Crystal & Symmetry & Method & Result \\
\hline
Pt2B & P63/mmc & rMS-RPBEl & volume per atom 12.6 Å3/atom \\
tetragonal AuPt₂Zn & I4̄m2, tetragonal & hybrid DFT (HSE06) & volume per atom 15.5 Å3/atom \\
tetragonal NiRhAl₂ & I4̄m2, tetragonal & HSEsol & theoretical electronic band gap 0.00 eV \\
tetragonal BeSiSb₂ & I4̄2d, tetragonal & hybrid DFT (HSE06) & hole effective mass m_h* harmonically averaged over directions 0.179 m0 \\